Simulation summary

CeCl₂(OH)(H₂O)₄⁺ (aq), pentagonal-bipyramidal geometry, singlet state / ωB97M-V/SMD//B3LYP-D4 with no outer waters / HOMO energy -10.398 eV / lowest virtual orbital energy εL (possibly a diffuse state) -1.742 eV / continuum solvation energy -422.5 kJ/mol / magnitude of the dipole moment with the center of mass as origin 14.92 D
H₃O⁺-driven hydrolytic Si–O bond breaking in aqueous solution for Si(CF₃)(OH)₂–OSiH₃, a cluster model of a low-k film or silane monolayer, associative pathway, 3 additional explicit waters, etchant concentration 1 mol/L / LC-ωPBE-D3(BJ)/SMD//B3LYP-D4 (remark: this method missed its lab check; probably too high, as the hydronium must stay beside the bond) / Gibbs free energy of activation ΔG‡ at 25 °C for the greatest climb from the reactants or any previously reached minimum 87.1 kJ/mol / log₁₀(k_TST/s⁻¹) per bond (25 °C, [etchant] = 1 M) -2.5
Cu(P(CH3)3)Cp adsorbed on Al-terminated θ-CuAl2(001) precovered with 6.0 C2H5 per nm², 1.83 nm² cell / RPBE//rev-vdW-DF2 (remark: the same calculation in rev-vdW-DF2 missed its lab check on clean surfaces; the search may have missed a lower arrangement of the layer; it binds differently on the clean surface) / E_ads − E_ads(clean surface), positive if weaker 0.76 eV
gaseous Fe(dmbd)(CO)2, name: dicarbonyl(2,3-dimethylbutadiene)iron / G0W0@ωB97X-D3(BJ)//ωB97X-D3(BJ) (remark: not checked against measurements; a ground state's spin is unsure) / IE of occupied level 7, numbered from the top with degenerate levels merged 9.1 eV / IE of occupied level 8, numbered from the top with degenerate levels merged 9.2 eV / IE of occupied level 9, numbered from the top with degenerate levels merged 10.1 eV / IE of occupied level 10, numbered from the top with degenerate levels merged 10.9 eV / IE of occupied level 11, numbered from the top with degenerate levels merged 11.1 eV / IE of occupied level 12, numbered from the top with degenerate levels merged 12.5 eV
bare TiN(100), C atom (in C2H6N; bonded to 3 H and N; one of 2 alike) of the adsorbed product of the step SiH(NMe2)3 → SiH(NMe2)2* + NMe2*, coverage 0.86 per nm² / r2SCAN on r2SCAN+rVV10 geometries (remark: the program warned about the relaxation's electronic state; the product may have lower forms; the hole is probably overscreened in this small cell) / QTAIM charge of C in the presence of the core hole, including the hole's charge -0.75 e / Bader electron gain ΔN of the adsorbate in response to core ionization (overestimates the transferred charge) 0.53
the reaction AlH2I* → AlHI* + H* on Al-terminated NiAl(100) / harmonic transition-state theory on optB88-vdW//rev-vdW-DF2 (remark: the same calculation in rev-vdW-DF2 missed its lab check on barriers) / decadic logarithm of the forward rate coefficient in s⁻¹ at 200 °C 10.0 / decadic logarithm of the forward rate coefficient in s⁻¹ at 300 °C 10.7 / decadic logarithm of the forward rate coefficient in s⁻¹ at 400 °C 11.1 / log10 kb (s⁻¹ per site, unit coverages) at 300 °C 8.9 / log10 of the reactive sticking coefficient at 300 °C 0.0
a-In–Ga–Zn–O with cation ratio In:Ga:Zn = 2:3:1, In atom (bonded to 6 O; 3.89 Å from the defect) at an O vacancy with one H 2.9 Å away (charge -1; as H on metal; the missing O was bonded to 1 In and 2 Ga; the metals nearest to the vacant site are Ga at 1.4 Å, Ga at 1.6 Å, In at 2.2 Å, Ga at 2.8 Å and Ga at 3.5 Å) / DFT (r2SCAN) (remark: not checked against measurements; a learned potential made the glass; metals trap two of the electrons, and in HSE06 such forms are almost never as stable as charge +1; without the cell's charged background, about 0.2 eV higher per unit of positive charge; with the core hole its sign may differ) / initial-state contribution to the In 1s binding energy shift from the average over In atoms in the defect-free film -0.53 eV / ΔEB(In 1s, initial state) with respect to the same site in the defect-free cell -0.02 eV
the fourth transition state in the aqueous cleavage of the Ga-O bond of Ga(OH)2(H2O)-OSi(OH)3 (a cluster model of a silicate of Ga) by H3PO4, 3 further explicit waters, etchant at 1 mol/L, a path on which the metal first binds the new group; at this point: Ga-O breaks / B3LYP-D4/C-PCM / Ga–O distance to the leaving group 2.819 Å / magnitude of the imaginary vibrational frequency 44 cm-1
(101) surface of α-cristobalite SiO₂ with a single-silanol density of 4.9 nm⁻², Cl atom (in Cl3HMoO2; bonded to Mo) of the adsorbed product of the step O-MoCl4* + H2O2 → O-MoCl3(OOH)* + HCl (earlier: MoCl5 binds at O-H and loses Cl as HCl), at a coverage of 0.61/nm² / HSE06 ΔSCF on r2SCAN+rVV10 geometries (remark: not checked against measurements; the product may have lower forms) / ΔBE(Cl 2p3/2) vs. Cl bonded to H in HCl(g) -2.38 eV
amorphous Ga-Zn mixed oxide with a molar Ga-to-Zn ratio of 5:1, O atom (bonded to 2 Ga and 1 Zn at 1.83 to 1.98 Å), pristine, quenched model 3 / LAK on r2SCAN geometries (remark: such values missed their lab check; a learned potential made the glass) / ¹⁷O C_Q 4.39 MHz
OsAl (space group Pm-3m), He trapped at a vacancy of Os, He next to 8 Al and 6 Os, including the vacancy's formation, He taken from He gas, removed Os referred to the pure element / PBEsol on rescaled r2SCAN geometries (remark: not checked against measurements) / E_sol (no ZPE) 2.88 eV / solution energy including r2SCAN zero-point energy 2.97 eV
the third transition state in the aqueous cleavage of the Ge-Ge bond of Ge(OGeH3)2(GeH3)-GeH3 (a cluster model of germanium under its native oxide) by water, 3 further explicit waters, in pure water, associative path; at this point: H transfer / B3LYP-D4/C-PCM / Ge–Ge distance to the leaving group 4.258 Å / magnitude of the imaginary vibrational frequency 825 cm-1
O vacancy near the o-HfO₂(100)/a-SiO₂ interface, 5.7 Å inside o-HfO₂ from interface #2, site with 3 Hf neighbours / hybrid DFT (HSE06) (remark: one site in one model; shallow levels aren't counted; a nearby site is lower; a lower state of another sort isn't counted) / q_stable at EF = E_VBM of orthorhombic HfO₂ 2 e / lowest-formation-energy charge state at the CBM of orthorhombic HfO₂ -2 e
metal-ferroelectric-metal stack of (001)-oriented P4mm BaTiO₃ and Pt(001) electrodes at zero bias, 17-cation-layer film, BaO termination, biaxial epitaxial strain of -3%, fcc-Pt strained to the film lattice, abrupt monodomain model / r2SCAN+rVV10 (remark: the same calculation in HSE06 missed its lab check) / electron barrier height for polarization directed away from the interface 0.51 eV / Schottky barrier for electrons ΦBn (P toward the contact) 0.81 eV / EF − EV at the interface that the polarisation points away from 1.81 eV / Schottky barrier for holes ΦBp (P toward the contact) 1.50 eV
bare GaN(10-10), band of the rock of CH3 bonded to Si (the 3rd highest in wavenumber of 3 such; one mode per cell) at the reacting site after the step SiMe3(NMe2) → SiMe3* + NMe2*, 1.0 nm² cell / r2SCAN+rVV10 (remark: not checked against measurements; the product may have lower forms) / IR intensity per cell with the field normal to the surface 0.0 km/mol
clean Al(111), band of the antisymmetric C-H stretch of CH3 bonded to Si (4 modes per cell) at the reacting site after the step SiMe3* → SiMe2* + Me* (earlier: SiMe3(NMe2) dissociates at its bond to NMe2), cell area 1.1 nm² / DFT (PBEsol) (remark: not checked against measurements; the product may have lower forms) / IR intensity per cell with the field normal to the surface 4.0 km/mol
the reaction Ru(C2H5)Cp(CO)* → Ru(C2H5)(CO)* + (Cp)* on Ru(10-15) / harmonic transition-state theory on r2SCAN+rVV10//rev-vdW-DF2 (remark: the same calculation in rev-vdW-DF2 missed its lab check on barriers; an adsorbate's ring lies on the surface, and has nearly left its metal; the barrier may be too low, as DFT didn't follow the whole path; the barrier may be far too high, as the path may not begin at the reactant's lowest pose) / decadic logarithm of the forward rate coefficient in s⁻¹ at 200 °C 7.2 / decadic logarithm of the forward rate coefficient in s⁻¹ at 300 °C 8.2 / decadic logarithm of the forward rate coefficient in s⁻¹ at 400 °C 8.9
rhombohedral Bi2Te3 (space group R-3m), Pb on Bi's site, in the growth that favours it most, with chemical potentials relative to the elements of -0.97 eV for Pb and -0.67 eV for Bi / r2SCAN+rVV10 with HSE06 band edges + a hydrogenic model with r2SCAN's band mass (remark: not checked against measurements) / ΔEf(q = 0) with the Fermi energy at the VBM 0.53 eV
Pb2ZrTiO6 (space group R3m), Ag on Ti's site / r2SCAN with HSE06 band edges (remark: a charge may not be stable; such peaks were too low in GaN) / luminescence peak if a centre of charge -2 captures an electron radiatively 1.14 eV
pristine GaP(110) surface, etch step HF(g) → F (on 1 Ga) + H (on 1 P) (HF splitting its H-F bond, starting over Ga and P), 1.25 nm² surface cell / r2SCAN+rVV10 / ΔZPE of activation from the adsorbed state -0.12 eV / ZPE correction to the transition-state energy (vs. separated reactants) -0.07 eV / ZPE contribution to the adsorption energy of the unreacted adsorbed state 0.05 eV / ΔZPE of reaction (separated reactants → product) 0.02 eV
a-In–Ga–Zn–O with cation ratio In:Ga:Zn = 1:4:1, O atom (bonded to 1 In and 2 Ga; 2.53 Å from the defect) at an O vacancy (charge +2; the missing O was bonded to 2 Ga and 1 Zn; nearest metals Ga at 1.6 Å, Ga at 2.4 Å, Zn at 2.7 Å, Ga at 3.0 Å and Ga at 3.5 Å) / HSE06 on r2SCAN geometries (remark: such values missed their lab check; a learned potential made the glass; includes a lasting rearrangement of the glass) / ¹⁷O C_Q 4.22 MHz
aluminium nitride, carbon–carbon defect pair (C_N–C_N), charge state +4, Cs symmetry / PBEsol at r2SCAN's lattice / bond length r(C–C) in the defect center 1.273 Å
NiAl3 (space group Pnma), cementite-type structure, axes c < a < b, in tension along [001], other stresses relaxed / DFT (r2SCAN) / true axial stress σt under 13.8% tensile strain 11.5 GPa / true axial stress σt under 15% tensile strain 11.7 GPa / true axial stress σt under 16.2% tensile strain 11.4 GPa / true axial stress σt under 17.5% tensile strain 11.2 GPa
ordered Hf₀.₅Zr₀.₅O₂ (space group Pc, No. 7), silicon–gallium defect pair (Si_Hf–Ga_Hf), polar orthorhombic phase, Hf and Zr in alternate (001) planes, charge -1, C1 symmetry, local vibrational mode: the highest of 3, mainly a stretch of O-Si / RPBE at r2SCAN's lattice (remark: its lab check passed, but had no case like this) / ν_harm 880 cm-1